Calculated properties

formula & system & theory & remark & binding energy E$_{b}$ of the chlorine 2p3/2 level with respect to the vacuum level of the surface without adsorbates (calibrated to one measured line) [eV] \\
\hline
β-Si$_{3}$N$_{4}$(0001) slab terminated by 6.0 NH$_{2}$ and 6.0 NH per square nanometer of surface & Cl atom (bonded to B; accepting an H bond from N; one of 3 alike) of intact adsorbed BCl3, coverage 0.67 × 10¹⁴ cm⁻² & PBEsol ΔSCF on r2SCAN+rVV10 geometries & its lab check passed, but had no case like this & 203.14 \\